DFT results

Q: What does r2SCAN meta-GGA give for Al2FeNi5(0 4 1) surface [Pbam, #55]?
A: The ΔE_ads of undissociated H2O at the r²SCAN level is -0.52 eV.